Compound & Symmetry & Case & Theory & Remark & Result \\
\hline
substitutional nitrogen (N_O) near the interface in an amorphous Al$_2$O$_3$-on-InGaZnO$_4$ stack, both layers amorphous & - & 6.5 angstroms inside the InGaZnO$_4$ (amorphous) from interface 1 & TASK & one site in one model; shallow levels aren't counted; includes a wider rearrangement of the stack; a more oxidized form may be more stable; its depth differs with its charge & most stable defect charge state with the Fermi energy at the amorphous InGaZnO$_4$ valence-band edge 5 e \\
NbI$_5$ on Si-terminated NbSi$_2$(10-12) with 6.5 preadsorbed CH$_3$ per nm² & - & cell cross-section 1.53 nm^2 & r2SCAN+rVV10//rev-vdW-DF2 & the same calculation in rev-vdW-DF2 missed its lab check on clean surfaces; the surface itself rearranges; includes a transfer of charge that depends on the cell, and is probably overstated; may include a further rebuilding of the surface & adsorbate binding energy (negative = attractive) -1.38 eV \\
monoclinic hafnia & - & Zr-Al pair (Zr$_{\mathrm{Hf}}$–Al$_{\mathrm{Hf}}$), charge 0, spin 1/2, about C1 symmetry, nucleus: O with 1 Al at 2.12 Å and 2 Hf at 2.29 Å, with the most spin & r2SCAN on HSE06 geometries & a lower, rearranged state exists & quadrupolar coupling constant χ of oxygen-17 -12.7 MHz; site spin magnetisation (Voronoi-cell integration) 0.783 electrons \\
amorphous In-Ga-Zn-O (In:Ga:Zn = 1:4:1) & - & O atom (bonded to 3 Ga; to 2 Ga and 1 Zn without the defect; 2.73 Å from the defect) at interstitial H (charge -1; as H on metal; nearest metals Ga at 1.8 Å, In at 1.9 Å, Ga at 2.2 Å, Ga at 3.2 Å and Ga at 3.3 Å) & r2SCAN & such values missed their lab check; a learned potential made the glass; usually not the lowest form at this charge; includes a lasting rearrangement of the glass & nuclear quadrupole coupling constant C_Q of ¹⁷O 5.30 MHz; asymmetry parameter η of the electric field gradient tensor 0.66 \\
monoclinic gallium(III) oxide & - & vacancy-Ca pair (V$_{\mathrm{O}}$–Ca$_{\mathrm{Ga}}$), CN(O site) = 3 Ga at 1.91 Å on average, CN(Ga site) = 6 O at 2.00 Å on average, total moment 1 μ_B in the +2 charge state and 0 μ_B in the +1 charge state, using the metastable structure of the +2 charge state & DD-r2SCAN & such values missed their lab check & emission linewidth at 0 K for electron capture by the +2 charge state 0.57 eV \\
amorphous In-Ga-Zn-O (In:Ga:Zn = 5:1:6) & - & Zn atom (bonded to 4 O; 3.65 Å from the defect) at an O vacancy holding one H (charge +1; as H on metal; the missing O was bonded to 2 In and 2 Zn; nearest metals In at 1.8 Å, In at 2.1 Å, Zn at 2.4 Å, Zn at 2.7 Å and Zn at 2.9 Å) & HSE06 on r2SCAN geometries & such values missed their lab check; a learned potential made the glass; includes a lasting rearrangement of the glass & ⁶⁷Zn C_Q -21.4 MHz \\
amorphous In-Ga-Zn oxide (In:Ga:Zn = 1:2:1) & - & Ga atom (bonded to 5 O; 4.00 Å from the defect) at an O vacancy with one H 2.4 Å away (charge -1; as H on metal; the missing O was bonded to 3 Ga; the metals nearest to the vacant site are Ga at 1.4 Å, Zn at 2.0 Å, Ga at 2.3 Å, Zn at 3.0 Å and Ga at 3.2 Å) & LAK on r2SCAN geometries & such values missed their lab check; a learned potential made the glass; metals trap two of the electrons, and in HSE06 such forms are almost never as stable as charge +1 & ⁷¹Ga quadrupolar coupling constant C_Q -27.0 MHz \\
zinc-blende ZnS & - & interstitial Co & r2SCAN & a lower state may be missing & unpaired electron number in the q = +2 state 3; unpaired electron number in the q = +1 state 2; unpaired electron number in the q = 0 state 1; unpaired electron number in the q = -1 state 0.0; m$_{loc}$(Co), q = +2, PAW-sphere projection 2.33 Bohr magnetons; m$_{loc}$(Co), q = +1, PAW-sphere projection 1.86 Bohr magnetons \\
the reaction Ta(CH3)3Cl2* → Ta(CH3)3Cl* + Cl* on Al-terminated Al3Ta(110) precovered with 17.9 Ta per nm² & - & 1.4 nm² cell & optB88-vdW//rev-vdW-DF2 & the same calculation in rev-vdW-DF2 missed its lab check on clean surfaces' barriers; it may split as it lands & activation barrier relative to the adsorbed reactant 0.20 eV \\
tantalum nitride & P-6m2 & substitutional Fe impurity at the N site & optB86b-vdW on r2SCAN geometries & not checked against measurements; may not be converged with the cell's size & solution energy of Fe relative to bulk Fe and N$_2$ 8.94 eV \\
aluminum nitride & - & vacancy-Mg pair (V$_{\mathrm{Al}}$–Mg$_{\mathrm{Al}}$), total magnetization (μB): 2 for q = +2, 1 for q = +1, metastable minimum for q = +1 & DD-r2SCAN & the same atoms are lower as another defect; one charge is never the lowest (negative U); such values missed their lab check & emission linewidth at 0 K for electron capture by the +2 charge state 0.58 eV \\
bare (110)-oriented molybdenum surface & - & surface Mo atom (bonded to 10 Mo, and to 4 C of the adsorbate; 0.2 Å above the adsorbate-free surface's top heavy atom) beside intact adsorbed CpH, adsorbed at an areal density of 0.89/nm² & PBEsol ΔSCF on r2SCAN+rVV10 geometries & its lab check passed, but had no case like this & Mo 3d5/2 binding energy (referenced to the Fermi level, calibrated to one measured line) 228.00 eV; Mo 3d5/2 binding energy shift relative to the substrate peak 0.10 eV \\